Simulation summary

We ran transition-state theory on optB88-vdW//r2SCAN+rVV10 on the reaction [C5H14NSi]* + RuCp2 → C5H5* + [C5H14NSi]Ru(C5H5)* (RuCp2 = bis(cyclopentadienyl)ruthenium) at a full inhibitor layer of (dimethylamino)trimethylsilane (bound by SiMe3(NMe2) → SiC5H14N* + ½ H2; 1.9 per nm²) on clean ruthenium (0001) surface (1.57 nm² slab cell, gas phase at 10 Pa) (remark: not checked against measurements; from a constrained structure, not a true saddle; with estimated vibrations) and found that its log10 of the rate constant from the adsorbed state in s⁻¹ at 250 °C is -16.2.